Calculated properties

We ran r2SCAN on KPtF6 (potassium hexafluoroplatinate(V)) in R-3 and found that its net magnetization is 0.12 μ_B/atom.